According to r2SCAN+rVV10//rev-vdW-DF2, SiClN(C(CH3)(NCH3))(CH3) adsorbed on Ru/Si-terminated CsCl-type RuSi(110) (remark: the same calculation in rev-vdW-DF2 missed its lab check) has an E_f vs. CH4(g), NH3(g), SiH4(g), HCl(g) and H2(g) of 1.84 eV. According to transition-state theory on rev-vdW-DF2//r2SCAN+rVV10, the reaction PH3 → PH2* + H* (with the H going to the surface's O, opening one of the surface's Si-O bonds) on methylated a-SiO2 (SiOCH model) with 2.8 Si-CH3 and 1.4 OH per nm² (10 Pa gas pressure, 1.45 nm² cell) (remark: this method missed its lab check on sticking probabilities; a lower path may exist; one patch of a glass that a learned potential made; the product can fall back, so it assumes a further step that takes 1 s; the slab may have a lower form; with estimated vibrations) has a log10 of the site-normalized net reaction rate in s⁻¹ at 150 °C, with competing channels neglected of -30.4, a log10 of the site-normalized net reaction rate in s⁻¹ at 250 °C, with competing channels neglected of -27.0, a log10 of the site-normalized net reaction rate in s⁻¹ at 350 °C, with competing channels neglected of -24.8 and a log10 of the site-normalized net reaction rate in s⁻¹ at 450 °C, with competing channels neglected of -23.1. At the PBEsol on HSE06 geometries level, the model's 46 Hf atoms bonded to seven O in the monoclinic HfO2 in a stack of (001)-oriented monoclinic HfO2 on amorphous SiO2 (remark: atoms' shifts narrowly missed their lab check; one small model of the interface; the frozen core made Hf's shifts 21% too large in test molecules) shows a mean initial-state Hf 4f binding-energy shift (relative to the mean line inside the monoclinic HfO2) of 0.01 eV, a lowest initial-state Hf 4f binding-energy shift (relative to the mean line inside the monoclinic HfO2) of -0.38 eV and a highest initial-state Hf 4f binding-energy shift (relative to the mean line inside the monoclinic HfO2) of 0.63 eV. At the DFT (r2SCAN) level, a H–Cu defect pair (H_i–Cu_Zn) in ZnO (charge 0, Cs symmetry, local vibrational mode: the 2nd highest of 4, a bend or wag of H across its bond to O) shows a harmonic wavenumber ν̃ of 802 cm⁻¹ and a harmonic LVM frequency with one ¹⁶O located 0.99 Å from the defect H replaced by ¹⁸O of 800 cm⁻¹. According to ωB97X-D3(BJ), the gas-phase oxygen transfer Rh(acac)(CO) + N2O → RhO(acac)(CO) + N2 (acac: acetylacetonate) has a ΔS_rxn at 298 K and 1 bar of 8.3 J/(mol K) and a ZPE correction to ΔH_rxn of -9.4 kJ mol⁻¹. At the r2SCAN+rVV10 level, SiMe3(NHSiMe3) adsorbed on TiN(111), with a full layer of NH in the places of the next N (coverage 0.68 × 10¹⁴ cm⁻², molecular state) (remark: an idealized termination) shows a closest nonbonded H···H contact between adsorbate and surface of 2.07 angstrom and a largest N-H bond length change upon adsorption of 0.010 angstrom. According to HSE06 on r2SCAN+rVV10 geometries, Be-substituted Zn0.67Mg0.33O in the rocksalt structure (Be cation-site fraction 16.7%) (zero pressure, one Zn24Mg16Be8O48 SQS) (remark: the same calculation in r2SCAN+rVV10 missed its lab check) has a total energy relative to the wurtzite structure of 175.0 meV per formula unit. At the ωB97M-V/C-PCM//B3LYP-D4 level, the aqueous oxidation of the Si-Si bond of Si(OH)F-Si on an edge of a ten-atom cage cut from silicon and capped with H, as on a (100) face (a cluster model of silicon) by H2O2 (3 further explicit waters, etchant at 1 mol/L, multistep oxidation) (remark: this method missed its lab check; in ωB97M-V/SMD it lies below a neighboring minimum, so is no barrier from that side) shows a Gibbs energy of activation for TS1 measured from the separated reactants (Si-O formation and H transfer, 25 °C) of 45.7 kJ mol⁻¹.